First-principles data

[DFT-r2SCAN] Cu4CdFeIn2Te8 [P-4, tetragonal] (remark: the magnetic order is undecided): net magnetic moment μ = 0.25 μB/atom
[r²SCAN+rVV10, without spin-orbit coupling, over all directions] ZnBe4Se4S [P21, monoclinic]: effective mass of electrons = 0.51 m0
[r²SCAN+U ΔSCF, scaled to measurement] SrLuGa3S7 [P31c, trigonal], site: Sr: estimated position of the lowest-energy 4f–5d absorption of trivalent cerium = 3.34 eV
[DFT-r2SCAN] RbKCuVSe4 [F222, orthorhombic]: K_0 = 20 GPa
[r²SCAN+U] La16Ni7CrO24F16 [P-1, triclinic]: modulus of rigidity = 49 GPa, modulus of elasticity in tension = 128 GPa
[DFT-r2SCAN] LaNi2B2C [I4/mmm, tetragonal], (110) surface plane, ISPIN = 1: work function Φ = 3.43 eV
[DFT-r2SCAN] ZrGe3 [Cmcm, orthorhombic]: heat of formation = -0.37 eV per atom
[DFT-r2SCAN] MnCoB8 [P2/m, monoclinic], copper dissolved at low concentration: dissolution energy of copper = 1.71 eV, E_sol(Cu) at the solubility limit = 1.71 eV, volume change per Cu solute atom = 1.9 Å³, heat of solution at saturation minus that from the element = 0.00 eV
[r²SCAN+rVV10] AcO [P-3m1]: density = 7.62 g/cm^3, cohesive energy per atom = 6.31 eV per atom, total DOS at the Fermi energy = 0.185 per eV per atom
[r²SCAN with spin-orbit coupling, by independent particles and with the shift to HSE06's gap, at long wavelengths] wurtzite BeTe, gap: HSE06, wavelength: 498, thickness: 500: independent-particle refractive index with SOC in the long-wavelength limit = 2.61, static-limit birefringence Δn(0) at the independent-particle level (SOC included) = 0.030
[DFT-r2SCAN] NdTbGaAlO6 [P-1, triclinic]: K_0 = 199 GPa
[DFT-r2SCAN] Be4PaN4 [P4/nbm, tetragonal], neutral N monovacancy: ΔM_tot per vacancy = 1 Bohr magnetons
[DFT-r2SCAN] Ti2ClF7 [C2/c, monoclinic]: modulus of rigidity = 4 GPa, modulus of elasticity in tension = 9 GPa
[r²SCAN+rVV10] CrSn2O4(PO4)2 [P-1, triclinic], (101) surface plane: ionization potential (semilocal DFT) = 9.04 eV, electron affinity (semilocal DFT) = 6.61 eV
[r²SCAN+rVV10] RbZnSb [P4/nmm]: heat of formation = -0.44 eV per atom
[DFT-r2SCAN] Li6MgO4 [Cmcm]: average volume per atom = 9.1 Å3/atom
[DFT-r2SCAN] K2NbO3Cl [I4mm, tetragonal]: heat of formation = -2.55 eV per atom
[r²SCAN+rVV10] Pb2CdS3 [P3m1, trigonal]: density = 7.17 g/cm^3, formation energy with respect to competing phases = 30 meV per atom, cohesive energy per atom = 3.47 eV per atom
[DFT-r2SCAN] Ba2PbO2(SO4) [Cmc21, orthorhombic]: heat of formation = -2.24 eV per atom
[derived from HSE06, and from the study of a defect (r²SCAN, against HSE06's band edges, with one trapped carrier's self-interaction removed)] Mg3B2N4 [P42/nnm, tetragonal], Mg-site Li: distance from the dopant's acceptor transition level to the nearer of the VBM and CBM = 1.66 eV
[G0W0 with spin-orbit coupling] Cd3Te2F2 [P42/nmc]: calculated bandgap = 1.11 eV
[HSE06+D3] YScBr3 [C2/m, monoclinic]: heat of formation = -1.67 eV per atom
[r²SCAN+rVV10] TlIn7Te8Se4 [P1]: average volume per atom = 34.0 Å3/atom
[DFT-r2SCAN] La11Cr4HfN20 [P4, tetragonal]: density = 6.79 g/cm^3, formation energy with respect to competing phases = 78 meV per atom, cohesive energy per atom = 5.78 eV per atom, total DOS at the Fermi energy = 0.20 per eV per atom